Computed values

formula  symmetry  system  theory  remark  equilibrium activation energy Q for diffusion via Pd vacancies in the Pd-rich limit, measured from its lowest-energy site [eV]  equilibrium Ea for Pd-vacancy-assisted diffusion from the ground-state site, Si-rich [eV]
palladium silicide  No. 189  solute W atoms, chemical potentials bounded by the elemental phases or spontaneous vacancy formation, competing compounds not considered  optB86b-vdW on r2SCAN geometries  the same calculation in r2SCAN missed its lab check  3.85  1.95